Calculated properties

When the (110) surface of TiRuFeAl intermetallic in F-43m (4.2 Å film) is calculated with LDA+SOC, the net magnetization is 0.3 μB per atom.
When the ruthenium osmium phosphide Ru2OsP12 in P1 is calculated with PBEsol+DMFT, the computed bandgap energy is 1.3 eV.
When platinum incorporated on the copper sublattice in TiCu2Al intermetallic in P63/mmc (1 in 16) is calculated with r²SCAN, the substitution energy is -1.6 eV.
We ran r²SCAN on the (010) surface of Ga2Al3As5 in Cm (6.0 Å film) and found that its electron affinity is 4.9 eV.
We ran HISS on the (11-20) surface of Na6AsBi in P-6m2 (7.9 Å film) and found that its computed bandgap energy is 0.4 eV.
When the (100) surface of Cu2CdSiS4 in I-42m (13.5 Å film) is calculated with LDA, the computed bandgap energy is 0.6 eV. Experiment gives bulk Cu2CdSiS4 (wurtz-stannite, Pmn21) a band gap of 2.45 eV (300 K, indirect).
We ran PET-MAD-S 1.6 (machine-learned potential) on Zr4SiC2 in Cmcm and found that its G_VRH is 102.9 GPa, its E_VRH is 250.4 GPa, its Poisson's ratio (Hill) is 0.217, its polycrystalline longitudinal elastic wave velocity vl is 6.820 km/s, its transverse acoustic velocity vT in polycrystalline form is 4.101 km/s and its elastic-constant Debye temperature TD is 534.0 K.
We ran r²SCAN on CaPdCuZn intermetallic in R3m and found that its formation energy per atom is -0.4 eV atom⁻¹.
When the (010) surface of TiNiCu2 intermetallic in P21/m (7.5 Å film) is calculated with r2SCAN+rVV10, the mean density of states in a window of roughly ±0.2 eV centred on EF is 0.692 states/eV per atom.
When neutral silver on the lanthanum site (17-fold site) in La3Ag5Zn6 intermetallic in C2/m (28-atom cell, from the pure elements) is calculated with LDA (remark: doubtful: it includes the strain energy of another functional's geometry), the defect formation energy is 2.7 eV.
We ran mBEEF on iron incorporated on the vanadium sublattice (site 3 of 3) in Ta4V3Rh intermetallic in P4/mmm (1 in 12) (remark: doubtful: it includes the strain energy of another functional's geometry) and found that its substitution energy is -0.1 eV.
When the (110) surface of rutile MgF2 in P42/mnm (16.4 Å film) is calculated with r²SCAN, the specific surface energy is 0.8 J/m^2.
When the (010) surface of ordered LiBr0.5I0.5 in Cm (6.5 Å film) is calculated with r2SCAN+D3(BJ)-ATM, the computed bandgap energy is 5.2 eV.
When a (100) surface slab of Na3H2I (about 9 Å thick (on the ordered crystal's own axes), with K for the outermost Na) is calculated with HISS, the computed minimum direct energy gap is 4.245 eV.
When HfFeB4 in Cmmm is calculated with r²SCAN, the cell parameter a is 7.069 Å, the lattice parameter b is 9.021 Å, the c-axis length is 3.219 Å, the mass density is 8.981 g/cm^3, the mean nearest-neighbour distance is 1.893 Å and the shortest interatomic distance is 1.667 Å.
We ran GW (G0W0 from r2SCAN) on Cs2TiF4Cl2 in C2/m and found that its computed widest DOS gap near the Fermi level EF is 7.358 eV and its computed HOMO-LUMO energy gap ΔEHL is 7.358 eV.
We ran r²SCAN on Cd substituting for Si in Zr2Si in I4/mcm (25% Cd) and found that its cell parameter a is 6.689 Å, its c-axis length is 5.418 Å, its ⟨dNN⟩ (dopant site, 10-fold coordination) is 2.899 Å and its relative change in volume per atom is 4.155 %.
We ran SevenNet-0 (machine-learned potential) on InAl5 intermetallic in P4/mmm (remark: without LO-TO splitting) and found that its highest phonon wavenumber at q = 0 (without LO–TO splitting) is 238 cm-1.
We ran r2SCAN+D3(BJ)-ATM on the (010) surface of lithium niobium oxide Li3NbO4 in Pmn21 (11.2 Å film) and found that its specific surface energy is 0.7 J/m^2.
When HfRh2Co intermetallic in P4/mmm is calculated with PBEsol+DMFT, the max. long-lived d moment (PM state) is 1.365 μ_B and the maximum equal-time d-shell moment is 1.797 μ_B.
We ran MACE-MPA-0 (machine-learned potential) on Co3PtNi2Cu2Al8 in I4mm and found that its G_VRH is 69.12 GPa, its E_VRH is 182.3 GPa, its highest zone-center phonon frequency of the computed cell is 348.2 cm-1, its excess enthalpy over a mechanical mixture of P4mm Co2NiCuAl4 and P4mm Pt2NiCuAl4 is 3.674 meV per atom, its Poisson's ratio (Hill) is 0.319 and its polycrystalline longitudinal elastic wave velocity vl is 6.111 km/s.
We ran r²SCAN on carbon incorporated on the nitrogen sublattice (next to 3 In and 3 Nb) in ordered InTa0.5Nb0.5N2 in P-6m2 (25% C) and found that its cell parameter a is 3.136 Å, its c-axis length is 11.10 Å, its ⟨dNN⟩ (dopant site, 6-fold coordination) is 2.251 Å and its relative change in volume per atom is 2.339 %.
We ran r²SCAN on the (10-10) surface of Co7Ni2 intermetallic in P-31m (11.0 Å film) and found that its vacuum work function is 4.5 eV.
We ran PBEsol on neutral iridium on the aluminum site (site 2 of 2) in ordered IrGa0.2Al0.8 in P4/mmm (40-atom cell) and found that its mean density of states in a window of roughly ±0.4 eV centred on EF is 0.429 states/eV per atom.